Simulation summary

* cadmium-doped GaAlAs2 (P-4m2) with [Cd_Ga] = 1.4×10²¹ cm⁻³ (12.5% of that sublattice), neutral dopants arranged periodically in an ordered alloy, fixed undoped r2SCAN cell, without spin-orbit interaction: LAK on r²SCAN geometries (remark: not checked against measurements; the mass is rough, as the band is strongly mixed) band velocity relative to the undoped band's (corrected for the array's band folding, at the Fermi surface) 0.93
* c-SrTiO3:La (Pm-3m) with La_Sr on 12.5% of Sr sites, 2.1×10²¹ cm⁻³, periodic dopants in charge state q = 0, undoped lattice parameters from r2SCAN, w/o SOC: r²SCAN (remark: not checked against measurements; forms that distort the whole host were lower) band velocity relative to the undoped band's (corrected for the array's band folding, at the Fermi surface) 0.96, spectral weight kept by the unfolded band (at the Fermi surface) 98 %, share of the band on La (at the Fermi surface) 1.0 %, share of the band on the replaced atom before doping (at the Fermi surface) 0.1 %
* α-Ga2O3 (R-3c) with Sn/(Sn+Ga) = 3.12% (1.3×10²¹ cm⁻³), periodic dopants in charge state q = 0, undoped lattice parameters from r2SCAN, w/o SOC: LAK on r²SCAN geometries (remark: not checked against measurements) band velocity relative to the undoped band's (corrected for the array's band folding, at the Fermi surface) 0.99, spectral weight kept by the unfolded band (at the Fermi surface) 94 %, share of the band on Sn (at the Fermi surface) 6.4 %, share of the band on the replaced atom before doping (at the Fermi surface) 1.7 %
* CdTe:Cl (F-43m, N_Cl = 4.5×10²⁰ cm⁻³, 3.12% of Te sites), neutral dopants in a periodic supercell, lattice constants fixed at the undoped r2SCAN+rVV10 values, without SOC: HSE06 on r²SCAN geometries (remark: not checked against measurements) band velocity relative to the undoped band's (corrected for the array's band folding, at the Fermi surface) 0.96, spectral weight kept by the unfolded band (at the Fermi surface) 78 %, share of the band on Cl (at the Fermi surface) 3.2 %, share of the band on the replaced atom before doping (at the Fermi surface) 1.7 %
* AlP:S (F-43m, N_S = 3.8×10²⁰ cm⁻³, 1.56% of P sites), periodic dopants in charge state q = 0, undoped lattice parameters from r2SCAN, w/o SOC: LAK on r²SCAN geometries (remark: not checked against measurements) band velocity relative to the undoped band's (corrected for the array's band folding, at the Fermi surface) 1, spectral weight kept by the unfolded band (at the Fermi surface) 95 %, share of the band on S (at the Fermi surface) 2.0 %, share of the band on the replaced atom before doping (at the Fermi surface) 0.7 %
* Sc-doped GaN (P63mc, 1.39% of Ga sites substituted, 6.1×10²⁰ cm⁻³), periodic dopants in charge state q = 0, undoped lattice parameters from r2SCAN, w/o SOC: r²SCAN (remark: not checked against measurements) band velocity relative to the undoped band's (corrected for the array's band folding, conduction band, at the level that one electron per dopant would reach) 0.99, spectral weight kept by the unfolded band (conduction band, at the level that one electron per dopant would reach) 99 %, share of the band on Sc (conduction band, at the level that one electron per dopant would reach) 0.5 %, share of the band on the replaced atom before doping (conduction band, at the level that one electron per dopant would reach) 0.5 %
* GaSb:Al (F-43m, N_Al = 5.5×10²⁰ cm⁻³, 3.12% of Ga sites), neutral dopants in a periodic supercell, lattice constants fixed at the undoped r2SCAN+rVV10 values, without SOC: TASK on r²SCAN geometries (remark: not checked against measurements) band velocity relative to the undoped band's (corrected for the array's band folding, conduction band, at the level that one electron per dopant would reach) 0.99, spectral weight kept by the unfolded band (conduction band, at the level that one electron per dopant would reach) 99 %, share of the band on Al (conduction band, at the level that one electron per dopant would reach) 0.5 %, share of the band on the replaced atom before doping (conduction band, at the level that one electron per dopant would reach) 1.5 %
* O-doped GaAlAs2 (P-4m2, 1.56% of As sites substituted, 3.4×10²⁰ cm⁻³), ordered alloy, periodic array of neutral dopants, at the undoped r2SCAN lattice, site symmetry mm2, no spin-orbit coupling: r²SCAN (remark: not checked against measurements; another form is close in energy, and other methods may prefer it) band velocity relative to the undoped band's (corrected for the array's band folding, conduction band, at the level that one electron per dopant would reach) 0.97, spectral weight kept by the unfolded band (conduction band, at the level that one electron per dopant would reach) 85 %, share of the band on O (conduction band, at the level that one electron per dopant would reach) 0.5 %, share of the band on the replaced atom before doping (conduction band, at the level that one electron per dopant would reach) 0.6 %
* rhenium-doped 2H-WSe2 (P63/mmc) at a doping level of 5.0×10²⁰ atoms/cm³ (3.12% W-site substitution), bulk, neutral dopants in a periodic supercell, pristine r2SCAN+rVV10 lattice constants, C2v site symmetry, SOC neglected: r²SCAN on r²SCAN+rVV10 geometries (remark: not checked against measurements; another form is close in energy, and other methods may prefer it) band velocity relative to the undoped band's (corrected for the array's band folding, conduction band, at the level that one electron per dopant would reach) 0.92, spectral weight kept by the unfolded band (conduction band, at the level that one electron per dopant would reach) 75 %, share of the band on Re (conduction band, at the level that one electron per dopant would reach) 10 %, share of the band on the replaced atom before doping (conduction band, at the level that one electron per dopant would reach) 2.4 %
* 3C-SiC (space group F-43m) doped with 1.5×10²¹ cm⁻³ Mn occupying 3.12% of the C sites, neutral dopant superlattice, lattice fixed at the undoped r2SCAN value, C_s site, without SOC: HSE06 on r²SCAN geometries (remark: not checked against measurements; another form is close in energy, and other methods may prefer it) band velocity relative to the undoped band's (corrected for the array's band folding, conduction band, at the level that one electron per dopant would reach) 0.81, spectral weight kept by the unfolded band (conduction band, at the level that one electron per dopant would reach) 77 %, share of the band on Mn (conduction band, at the level that one electron per dopant would reach) 13 %, share of the band on the replaced atom before doping (conduction band, at the level that one electron per dopant would reach) 0.9 %
* R3m InGaZnO4 with 11.1% of the In atoms replaced by Y (1.4×10²¹ cm⁻³), non-SOC calculation, crystal with distinct Ga and Zn layers, ordered array of charge-neutral dopants, undoped lattice constants from r2SCAN: TASK on r²SCAN geometries (remark: not checked against measurements) band velocity relative to the undoped band's (corrected for the array's band folding, conduction band, at the level that one electron per dopant would reach) 1, spectral weight kept by the unfolded band (conduction band, at the level that one electron per dopant would reach) 96 %, share of the band on Y (conduction band, at the level that one electron per dopant would reach) 0.6 %, share of the band on the replaced atom before doping (conduction band, at the level that one electron per dopant would reach) 2.8 %
* Ge-doped Zn2SnO4 (P4122), 12.5% Ge_Zn, 3.1×10²¹ cm⁻³, ordered array of neutral impurities, 4 nearest-neighbor O, pure host's r2SCAN lattice, local symmetry 2, spin-orbit coupling neglected: TASK on r²SCAN geometries (remark: not checked against measurements; another form is close in energy, and other methods may prefer it) band velocity relative to the undoped band's (corrected for the array's band folding, conduction band, at the level that one electron per dopant would reach) 0.81, spectral weight kept by the unfolded band (conduction band, at the level that one electron per dopant would reach) 70 %, share of the band on Ge (conduction band, at the level that one electron per dopant would reach) 5.3 %, share of the band on the replaced atom before doping (conduction band, at the level that one electron per dopant would reach) 3.1 %
* F-43m GaSb with [Sn_Ga] = 1.1×10²¹ cm⁻³ (6.25% of Ga sites), neutral dopants in a periodic supercell, lattice constants fixed at the undoped r2SCAN+rVV10 values, without SOC: r²SCAN (remark: not checked against measurements) band velocity relative to the undoped band's (corrected for the array's band folding, at the Fermi surface) 1.01, spectral weight kept by the unfolded band (at the Fermi surface) 86 %, share of the band on Sn (at the Fermi surface) 8.4 %, share of the band on the replaced atom before doping (at the Fermi surface) 2.9 %
* InSb:Sn (F-43m, N_Sn = 2.3×10²⁰ cm⁻³, 1.56% of In sites), neutral dopants in a periodic supercell, lattice constants fixed at the undoped r2SCAN+rVV10 values, without SOC: LAK on r²SCAN geometries (remark: not checked against measurements) band velocity relative to the undoped band's (corrected for the array's band folding, at the Fermi surface) 1, spectral weight kept by the unfolded band (at the Fermi surface) 96 %, share of the band on Sn (at the Fermi surface) 3.0 %, share of the band on the replaced atom before doping (at the Fermi surface) 0.8 %
* 4H-SiC:O (P63mc, [O] = 1.3×10²¹ cm⁻³, 2.78% of Si sites), ordered neutral dopant array, h-type site with 4 carbon neighbours, undoped r2SCAN cell, mirror (m) site symmetry, no spin-orbit coupling: r²SCAN (remark: not checked against measurements; another form is close in energy, and other methods may prefer it) band velocity relative to the undoped band's (corrected for the array's band folding, conduction band, at the level that one electron per dopant would reach) 0.93, spectral weight kept by the unfolded band (conduction band, at the level that one electron per dopant would reach) 82 %, share of the band on O (conduction band, at the level that one electron per dopant would reach) 1.9 %, share of the band on the replaced atom before doping (conduction band, at the level that one electron per dopant would reach) 1.9 %
* lutetium-doped In2O3 (Ia-3) containing 4.8×10²⁰ cm⁻³ of substitutional Lu_In (1.56% of that sublattice), ordered array of neutral impurities, 6 nearest-neighbor O, pure host's r2SCAN lattice, local symmetry 2, spin-orbit coupling neglected: r²SCAN (remark: not checked against measurements; another form is close in energy, and other methods may prefer it) band velocity relative to the undoped band's (corrected for the array's band folding, conduction band, at the level that one electron per dopant would reach) 0.99, spectral weight kept by the unfolded band (conduction band, at the level that one electron per dopant would reach) 99 %, share of the band on Lu (conduction band, at the level that one electron per dopant would reach) 0.3 %, share of the band on the replaced atom before doping (conduction band, at the level that one electron per dopant would reach) 0.9 %
* anatase-phase TiO2 (space group I41/amd) with 6.25% of the Ti atoms replaced by Ta (1.8×10²¹ cm⁻³), periodic dopants in charge state q = 0, undoped lattice parameters from r2SCAN, w/o SOC: TASK on r²SCAN geometries (remark: not checked against measurements) band velocity relative to the undoped band's (corrected for the array's band folding, at the Fermi surface) 1.01, spectral weight kept by the unfolded band (at the Fermi surface) 99 %, share of the band on Ta (at the Fermi surface) 2.3 %, share of the band on the replaced atom before doping (at the Fermi surface) 6.0 %
* InP:Y (F-43m, N_Y = 3.1×10²⁰ cm⁻³, 1.56% of In sites), neutral dopants in a periodic supercell, lattice constants fixed at the undoped r2SCAN+rVV10 values, without SOC: LAK on r²SCAN geometries (remark: not checked against measurements) band velocity relative to the undoped band's (corrected for the array's band folding, conduction band, at the level that one electron per dopant would reach) 0.98, spectral weight kept by the unfolded band (conduction band, at the level that one electron per dopant would reach) 95 %, share of the band on Y (conduction band, at the level that one electron per dopant would reach) 1.4 %, share of the band on the replaced atom before doping (conduction band, at the level that one electron per dopant would reach) 0.9 %
* GaN (P63mc) with Al on 1.39% of the Ga sites (6.1×10²⁰ cm⁻³), periodic array of neutral dopants, at the undoped r2SCAN lattice, no spin-orbit coupling: r²SCAN (remark: not checked against measurements) band velocity relative to the undoped band's (corrected for the array's band folding, conduction band, at the level that one electron per dopant would reach) 1, spectral weight kept by the unfolded band (conduction band, at the level that one electron per dopant would reach) 100 %, share of the band on Al (conduction band, at the level that one electron per dopant would reach) 0.2 %, share of the band on the replaced atom before doping (conduction band, at the level that one electron per dopant would reach) 0.5 %
* F-43m InP with [Al_In] = 1.2×10²¹ cm⁻³ (6.25% of In sites), neutral dopants in a periodic supercell, lattice constants fixed at the undoped r2SCAN+rVV10 values, without SOC: r²SCAN (remark: not checked against measurements) band velocity relative to the undoped band's (corrected for the array's band folding, conduction band, at the level that one electron per dopant would reach) 0.98, spectral weight kept by the unfolded band (conduction band, at the level that one electron per dopant would reach) 97 %, share of the band on Al (conduction band, at the level that one electron per dopant would reach) 1.6 %, share of the band on the replaced atom before doping (conduction band, at the level that one electron per dopant would reach) 3.7 %
* Pb-doped ZnO (P63mc, 1.39% of Zn sites substituted, 5.9×10²⁰ cm⁻³), periodic dopants in charge state q = 0, undoped lattice parameters from r2SCAN, w/o SOC: LAK on r²SCAN geometries (remark: not checked against measurements) band velocity relative to the undoped band's (corrected for the array's band folding, conduction band, at the level that one electron per dopant would reach) 0.95, spectral weight kept by the unfolded band (conduction band, at the level that one electron per dopant would reach) 88 %, share of the band on Pb (conduction band, at the level that one electron per dopant would reach) 2.0 %, share of the band on the replaced atom before doping (conduction band, at the level that one electron per dopant would reach) 0.7 %
* 4H-SiC (P63mc) with Pb on 6.25% of the Si sites (3.0×10²¹ cm⁻³), periodic array of neutral dopants, site beside 4 C (hexagonal), at the undoped r2SCAN lattice, site symmetry 3m, no spin-orbit coupling: r²SCAN (remark: not checked against measurements; another form is close in energy, and other methods may prefer it) band velocity relative to the undoped band's (corrected for the array's band folding, conduction band, at the level that one electron per dopant would reach) 0.95, spectral weight kept by the unfolded band (conduction band, at the level that one electron per dopant would reach) 88 %, share of the band on Pb (conduction band, at the level that one electron per dopant would reach) 3.5 %, share of the band on the replaced atom before doping (conduction band, at the level that one electron per dopant would reach) 4.6 %
* Si-doped Zn2SnO4 (P4122), 12.5% Si_Sn, 1.5×10²¹ cm⁻³, periodic dopants in charge state q = 0, undoped lattice parameters from r2SCAN, w/o SOC: TASK on r²SCAN geometries (remark: not checked against measurements) band velocity relative to the undoped band's (corrected for the array's band folding, conduction band, at the level that one electron per dopant would reach) 1, spectral weight kept by the unfolded band (conduction band, at the level that one electron per dopant would reach) 96 %, share of the band on Si (conduction band, at the level that one electron per dopant would reach) 0.5 %, share of the band on the replaced atom before doping (conduction band, at the level that one electron per dopant would reach) 3.1 %
* InN (P63mc) with Se on 2.78% of the N sites (8.9×10²⁰ cm⁻³), periodic array of neutral dopants, at the undoped r2SCAN lattice, no spin-orbit coupling: TASK on r²SCAN geometries (remark: not checked against measurements) band velocity relative to the undoped band's (corrected for the array's band folding, at the Fermi surface) 1, spectral weight kept by the unfolded band (at the Fermi surface) 97 %, share of the band on Se (at the Fermi surface) 1.0 %, share of the band on the replaced atom before doping (at the Fermi surface) 1.7 %